a-Al2O3/a-In3GaZn2O8 stack, O atom (bonded to 1 Zn at 1.94 Å, 1 Ga at 1.99 Å and 1 In at 2.19 Å; 3.1 Å from the defect's centre; 2.7 Å into the amorphous In3GaZn2O8 from the interface) at an O vacancy with added N (charge -1; 0.1 Å into the amorphous In3GaZn2O8 from the interface) in a stack by r2SCAN ΔSCF on HSE06 geometries (remark: atoms' shifts narrowly missed their lab check; one small model of the interface) → O 1s chemical shift relative to the same atom in the absence of the defect -0.30 eV
dissociation of adsorbed (CH3)2NNH2 into adsorbed CH3N(CH2)NH2 and H on F-precovered Ru(0001) (11.8 F atoms per nm²), 1.02 nm² cell by harmonic transition-state theory on rev-vdW-DF2 (remark: this method missed its lab check on clean surfaces' barriers; the barrier may be too high, as the path starts above the reactants' lowest state; any barrier to entering the layer is left out; may be too fast, as any rise to the separated fragments isn't counted) → log10(s_r) at 300 °C, with s_r the reactive sticking coefficient without blocking by the layer 0.0
α-Al2O3 (R-3c), interstitial H atom complexed with Ca on the Al site, charge -1, spin 1/2, about C1 symmetry, nucleus: H with 2 Al at 1.91 to 1.99 Å and 6 O at 1.98 to 2.15 Å, part of the defect and with the most spin by PBEsol on HSE06 geometries (remark: this charge is never the stable one) → A_iso(¹H) 1262 MHz, ¹H anisotropic hyperfine constant b (A∥ = a + 2b) 7.28 MHz, net unpaired spin inside the atomic Voronoi polyhedron 0.610 electrons
amorphous Ga-Zn oxide (Ga:Zn = 2:1), 48 Ga atoms, defect-free, quenched sample 6 by DFT (r2SCAN) (remark: not checked against measurements; a learned potential made the glass) → SD over atoms of the Ga 1s chemical shift (initial state) 0.19 eV, initial-state min(E_B) − ⟨E_B⟩ for Ga 1s -0.47 eV, highest Ga 1s binding energy shift from the atoms' average in the initial-state approximation 0.42 eV
wurtzite ZnO (P63mc), Ag on Zn's site next to In on Zn's site, charge +1, spin 1/2, about C1 symmetry, nucleus: O with 3 Zn at 1.97 to 1.98 Å and 1 Ag at 2.19 Å, 2.19 Å from the atom with the most spin by r2SCAN on HSE06 geometries (remark: in a test radical the isotropic part was over 25% off the all-electron value) → ¹⁷O Fermi contact term -46.9 MHz, ¹⁷O dipolar hyperfine coupling T (A∥ = a_iso + 2T) -27.8 MHz
aqueous [Y(C3H2O4)2(H2O)5]⁻ ion, square antiprismatic, singlet, ligand bound by 3 carboxyl O; ligand, in any protonation state: malonate by B3LYP-D4/C-PCM with no outer waters → O–H distance for the bond involving the most positive hydrogen atom 0.971 Å, E_ZPE 603.9 kJ/mol, coordination number of the Y center 8
SiGe:Be (F-43m, N_Be = 3.7×10²⁰ cm⁻³, 1.56% of Ge sites), ordered alloy, periodic array of neutral dopants, at the undoped r2SCAN lattice, no spin-orbit coupling by DFT (r2SCAN) (remark: the same calculation in HSE06 missed its lab check) → rigid-band m*_opt of the dopant-free host at matched hole concentration 0.317 m_0, unscreened plasmon energy of the undoped host at matched hole density in the rigid-band approximation (RBA) 1.78 eV
gaseous SiF3(NHMe), name: trifluoro(methylamino)silane by binary-encounter-Bethe (BEB) theory on Hartree-Fock orbitals with an ωB97M-V threshold (remark: this method missed its lab check) → total electron-impact ionization cross section at the peak 9.40 Å²
HfF4(100) surface, ligand transfer F* + Al(C2H5)3 → C2H5* + AlF(C2H5)2, which hands C2H5 to a top Hf atom (originally bonded to 6 F), 1.52 nm² cell by RPBE//r2SCAN+rVV10 (remark: not checked against measurements) → initial-state adsorption energy E_ads (negative values indicate binding) 0.21 eV, net reaction energy including product desorption, relative to the separated reactants 0.33 eV, reaction energy before product desorption, relative to the separated reactants -0.17 eV, energy of the desorbed gaseous product relative to its adsorbed state 0.50 eV, reaction energy ΔE = E(separated products) − E(separated reactants), lowest-energy surface structure found 0.46 eV
amorphous Ga-Zn oxide (Ga:Zn = 1:5), Ga atom (neighbours O at 1.84, 1.86 and 1.87 Å; H at 1.62 Å; nearest metal Zn at 3.04 Å; 1.62 Å from the defect) at an O vacancy holding one H (charge -1; as H on metal; the missing O was bonded to 2 Ga and 1 Zn; nearest metals Ga at 1.6 Å, Zn at 2.0 Å, Ga at 2.9 Å, Zn at 3.0 Å and Zn at 3.3 Å) by LAK on r2SCAN geometries (remark: such values missed their lab check; a learned potential made the glass; metals trap two of the electrons, and in HSE06 such forms are almost never as stable as charge +1; the sign means little, as η is near 1) → ⁷¹Ga quadrupole coupling constant (C_Q) -9.1 MHz, quadrupole asymmetry parameter η 0.92
reaction Rh(CH2CHCH2)(CO)2* → Rh(CH2CHCH)(CO)2* + H* on Si-terminated MnP-type RhSi(011) (axes b < a < c) precovered with 7.6 Cl per nm², 1.58 nm² cell by harmonic transition-state theory on r2SCAN+rVV10//rev-vdW-DF2 (remark: the same calculation in rev-vdW-DF2 missed its lab check on clean surfaces' barriers; the layer rearranges into a higher form than its reference, and a lower one may exist; the barrier may be too low, as DFT didn't follow the whole path; may be too fast, as any rise to the separated fragments isn't counted) → 200 °C forward rate constant, log10(k/s⁻¹) 4.3, 300 °C forward rate constant, log10(k/s⁻¹) 6.0, 400 °C forward rate constant, log10(k/s⁻¹) 7.2, log10(s_r) at 300 °C, with s_r the reactive sticking coefficient without blocking by the layer -2.5
GaN (10-10) slab with every top Ga bonded to one OH and every top N to one H, plus 1.0 adsorbed HF per nm², reaction HF(g) → HF(surface, split or whole), 0.99 nm² cell by HSE06//r2SCAN+rVV10 (remark: not checked against measurements; a rebuilt layer, which a real surface needn't reach) → ΔE_r averaged over coverage from 0 to this value -0.98 eV
GaP, Si on the Ga site complexed with O on the P site, charge +1, spin 1/2, about Cs symmetry, nucleus: P with 4 Ga at 2.33 to 2.37 Å, 2.33 Å from the atom with the most spin, mean of 2 alike by r2SCAN on HSE06 geometries (remark: this charge is never the stable one) → net unpaired spin inside the atomic Voronoi polyhedron 0.039 electrons
C (Fd-3m), Hf on C's site, charge +1, spin 1/2, about Cs symmetry, nucleus: C with 4 C at 1.51 to 1.60 Å and 1 Hf at 2.27 Å, 1.53 Å from the atom with the most spin, mean of 2 alike by hybrid DFT (HSE06) → isotropic ¹³C hyperfine coupling constant -8.13 MHz, ¹³C anisotropic hyperfine parameter b (A∥ = a + 2b) 1.77 MHz, net unpaired spin inside the atomic Voronoi polyhedron 0.001 electrons, s-orbital spin population in the atom's PAW sphere -0.001 electrons, integrated p spin density inside the atomic PAW sphere -0.002 electrons
amorphous In-Zn oxide (In:Zn = 1:2), Zn atom (bonded to 4 O; 1.64 Å from the defect) at an O vacancy (charge +2; the missing O was bonded to 1 In and 3 Zn; nearest metals Zn at 1.6 Å, Zn at 2.2 Å, Zn at 2.2 Å, In at 3.2 Å and In at 3.3 Å) by DFT (r2SCAN) (remark: such values missed their lab check; a learned potential made the glass; includes a lasting rearrangement of the glass) → C_Q (e²qQ/h) of ⁶⁷Zn 23.2 MHz, quadrupole asymmetry parameter η 0.35
Ni2Si (Pnma), Sb on the Si site, rich limits set by the pure elements or spontaneous vacancies, ignoring other compounds by RPBE on r2SCAN geometries (remark: not checked against measurements) → heat of solution of bulk antimony at the Ni-rich limit 0.48 eV, heat of solution of bulk antimony at the Si-rich limit 2.02 eV